Simulation summary

5-layer stack of WSe2 in AbA BcB CbC BaB AcA stacking, sites lettered from the bottom, anions in capitals by rev-vdW-DF2 with spin-orbit coupling (remark: not checked against measurements) -> valence band maximum relative to the vacuum above (at K) -5.085 eV, share of the valence band maximum on layer 1 from the bottom 0.00 %, share of the valence band maximum on layer 2 from the bottom 0.00 %, share of the valence band maximum on layer 3 from the bottom 0.00 %, share of the valence band maximum on layer 4 from the bottom 1 %, share of the valence band maximum on layer 5 from the bottom 99 %
AbC/AcB structure of antiparallel (AP) bilayer PtS₂, at -2% biaxial strain, sites lettered from the bottom, anions in capitals by DFT (LDA) (remark: not checked against measurements) -> valence band maximum relative to the vacuum above -5.808 eV, conduction band minimum relative to the vacuum above -4.839 eV